We ran HSE06 on Sc on Ga's site next to interstitial N in wurtzite GaN (space group P63mc) (charge +2, spin 1/2, about Cs symmetry, nucleus: Ga with 4 N at 1.94 to 1.96 Å, 3.57 Å from the atom with the most spin) and found that its ⁶⁹Ga nuclear quadrupole coupling eQV_zz/h is -4.89 MHz, its ηQ is 0.86 and its integrated spin magnetization in the atom's Voronoi volume is -0.001 electrons.